First-principles data

At the HSE level, ordered Rb0.5Na0.5Mg0.25Cd0.75Bi (Fmm2) (remark: doubtful: it includes the strain energy of another functional's geometry) shows a mixing enthalpy with respect to P4mm RbNaMg2Bi2 and P4mm RbNaCd2Bi2 of -3.079 meV/atom.